DFT results

ZrOTe (Cmc21)
functional: r2SCAN+D3(BJ)
density of states within about 0.4 eV of the Fermi level: 0.220 states/eV per atom

Ru6Ti5Sb (Immm), neutral Ti vacancy (V_Ti) (site 3 of 3), simulation box of 24 atoms
functional: r2SCAN+SOC
remark: doubtful: the average over energy may be far from the value at the Fermi level itself, and can even change the other way
density of states within about 0.4 eV of the Fermi level: 0.419 states/eV per atom

Ta4NbCN4 (P3m1), neutral Ta vacancy (site 2 of 4), 40-atom cell
functional: TPSS
density of states within about 0.4 eV of the Fermi level: 0.353 states/eV per atom

RhRuHf2 (Fm-3m), Ag replacing Rh (Ag_Rh), 1 out of 8
functional: GGA-PBEsol
density of states within about 0.4 eV of the Fermi level: 0.704 states/eV per atom